Simulation summary

| compound | symmetry | system | method | remark | result |
|---|---|---|---|---|---|
| wurtzite AlN | - | vanadium incorporated on the aluminum sublattice, charge +2, atom: N with 1 V at 1.83 Å and 3 Al at 1.98 Å, 1.8 Å from the defect | DFT (r2SCAN) | - | QTAIM atomic charge of N in the ground state -1.94 e; defect-induced change in the Bader charge on nitrogen 0.46 e |
| β-Si₃N₄ | - | pair made of carbon incorporated on the silicon sublattice and a vacancy on the nitrogen sublattice, q = +3, N site (3 × Si, 1.73 Å) | DFT (r2SCAN) | - | N Bader charge (one atom, 1.8 Å from the defect center) -1.83 e; average Bader charge of 2 N atoms 1.9 Å from the defect center -1.81 e; Si Bader charge (one atom, 2.8 Å from the defect center) 3.07 e; Si Bader charge (one atom, 2.9 Å from the defect center) 3.07 e; average Bader charge of 3 N atoms 3.0 Å from the defect center -2.30 e; mean Bader charge on the 2 Si atoms in the lower-valued of 2 groups at 3.2 Å from the defect centre 2.96 e |
| α-cristobalite SiO₂(101) surface with 4.9 single silanol groups per nm² | - | N atom (in C9H23HfN3; bonded to 2 C and Hf) of the adsorbed product of the step O-Hf(NEtMe)3* + H → O-Hf(NEtMe)2(NMeCHMe)* + H2 (earlier: Hf(NEtMe)4 binds at O-H and loses NEtMe as HNEtMe), adsorbed at a surface density of 0.61 × 10¹⁴ per cm² | r²SCAN on r²SCAN+rVV10 geometries | the product may have lower forms | atoms-in-molecules (AIM) charge on N in the ground state -1.28 e; final-state Bader charge of N, including the core-hole charge -1.20 e; number of electrons gained by the adsorbate on core-hole formation from Bader analysis, which overestimates the charge transfer 0.11 |
| clean Ru(0001) | - | N atom (bonded to 2 C and Mo) of intact adsorbed Mo(NMe2)4, adsorbed at a surface density of 0.99 × 10¹⁴ per cm² | r²SCAN on r²SCAN+rVV10 geometries | the hole is probably overscreened in this small cell; a charge-transfer final state, so the main line may lie higher | final-state Bader charge of N, including the core-hole charge -1.16 e; number of electrons gained by the adsorbate on core-hole formation from Bader analysis, which overestimates the charge transfer 0.88 |
| m-ZrO₂ | - | nitrogen interstitial, charge +1, atom: N with 2 O at 1.46 to 1.51 Å and 2 Zr at 2.16 to 2.47 Å, part of the defect | DFT (r2SCAN) | - | QTAIM atomic charge of N in the ground state -0.15 e |
| BN | F-43m | interstitial B, charge +3, atom: N with 5 B at 1.52 to 1.72 Å, 1.5 Å from the defect | DFT (r2SCAN) | - | QTAIM atomic charge of N in the ground state -2.23 e; defect-induced change in the Bader charge on nitrogen -0.04 e |
| aminated monoclinic HfO2(001), with 3.8 bridging NH2 and 3.8 bridging OH per nm² | - | surface N atom (bonded to H and 2 Hf, and to Si of the adsorbate; level with the adsorbate-free surface's top heavy atom) beside the adsorbed product of the step N-H* + SiMe3(NMe2) → N-SiMe3* + HNMe2, coverage 0.95 per nm² | r²SCAN on r²SCAN+rVV10 geometries | the surface is metastable, as it has a lower form; the product may have lower forms | atoms-in-molecules (AIM) charge on N in the ground state -1.76 e; final-state Bader charge of N, including the core-hole charge -1.47 e |
| bare TiO₂ anatase (101) surface | - | N atom (in C2H6N; bonded to 2 C, and to Ti of the surface) of the adsorbed product of the step Hf(NMe2)4 → Hf(NMe2)3* + NMe2*, adsorbed at a surface density of 0.86 × 10¹⁴ per cm² | r²SCAN on r²SCAN+rVV10 geometries | the product may have lower forms | atoms-in-molecules (AIM) charge on N in the ground state -1.21 e; final-state Bader charge of N, including the core-hole charge -1.17 e; number of electrons gained by the adsorbate on core-hole formation from Bader analysis, which overestimates the charge transfer 0.37 |